DFT results

1. InP in F-43m, ordered Cd-for-In substitution (1 per 8 In sites), neutral In7CdP8 cell of symmetry F-43m, in shear on (111) along [11-2], other stresses relaxed: RPBE (remark: not checked against measurements; another distortion may set in much earlier; earlier instabilities weren't tested) ideal shear strength (first peak of the true stress) 4.10 GPa, engineering shear strain at the peak stress 42 %, change in the ideal shear strength from the pure host's -7.1 %